First-principles data

TASK on r2SCAN+rVV10 geometries run on HfS₂(P-3m1):Br_S 2.08%, 6.2×10²⁰ cm⁻³, bulk layered crystal, periodic array of neutral dopants, at the undoped r2SCAN+rVV10 lattice, no spin-orbit coupling (remark: the same calculation in HSE06 missed its lab check) finished: electron optical mass = 0.732 m_e, bare plasma frequency ωp = 1.08 eV
LAK on r2SCAN geometries run on wz-CdSe (P6_3mc) with Ga substituting on 6.25% of the Cd sites, 1.1×10²¹ cm⁻³, periodic array of neutral dopants, at the undoped r2SCAN+rVV10 lattice, no spin-orbit coupling (remark: the same calculation in HSE06 missed its lab check; the mass is rough, as the band is strongly mixed) finished: electron optical mass = 0.480 m_e, bare plasma frequency ωp = 1.78 eV